Simulation summary

We ran r²SCAN on orthorhombic CsPt5SnTe2 [Pmma] and found that its net magnetization is 0.0 μB per atom. We ran r²SCAN on monoclinic Mo5Re [P2_1/m] (slab: large) and found that its E_ads of H2O (r2SCAN) is -0.74 eV, its E_ads of NH3 (r2SCAN) is -1.15 eV and its H2O adsorption energy minus NH3 adsorption energy with the r2SCAN meta-GGA functional is 0.42 eV. When monoclinic Pb3SSe5Sn3 [Cm] is calculated with vdW-DF3-opt2, the interlayer slip barrier per unit area is 2.07 meV/Å^2. When LiMnFeO4 [P4122] is calculated with r2SCAN+U, the mean atomic volume is 10 Å³ per atom. When monoclinic Ag2CdS2Se2Sn [P2_1] is calculated with r2SCAN+rVV10, the formation energy from the elements is -0.4 eV/atom. When half-Heusler HfIrSb [F-43m] is calculated with HSE06, the theoretical E_g is 1.8 eV. When the trigonal AlBeCaN4P (0001) surface [P3_1] is calculated with r²SCAN, the surface energy σ is 1.9 J/m². When rhombohedral B2O4Zn [R-3] is calculated with HSE06, the theoretical minimum vertical gap between the valence and conduction bands is 7.22 eV. When hexagonal AlBr3Cl4Tl4 [P6_3] is calculated with r2SCAN+rVV10, the modulus of elasticity in shear is 7 GPa and the E is 17 GPa. When LuScO3 [P-1] is calculated with a search for hops corrected in HSE06 (with a learned potential, which alone relaxed some or all structures), the copper interstitial migration energy along the most favorable pathway (HSE06) is 1.34 eV. When triclinic Fe7MoP8Se8 [P1] is calculated with r²SCAN, the formation energy from the elements is -0.3 eV/atom. We ran r2SCAN+rVV10 on cubic GePtTe [P2_13] and found that its modulus of elasticity in shear is 76 GPa and its E is 191 GPa.